{"formula": "interstitial C near the interface of SiO2 on 4H-SiC(11-20)", "case": "2.5 Å into the amorphous SiO2 from interface 2, bonded to 2 O + 1 Si at charge +2, bonded to 2 O + 1 Si at charge -2", "xc": "r2SCAN meta-GGA", "remark": "one site in one model; shallow levels aren't counted; includes a wider rearrangement of the stack; its rebonding leaves an atom further out short of a bond; the defect moves or rebonds away from this site", "equilibrium charge state for EF = E_VBM of 4H-SiC [e]": 1, "stable charge q for a Fermi energy at the 4H-SiC conduction-band edge [e]": -1}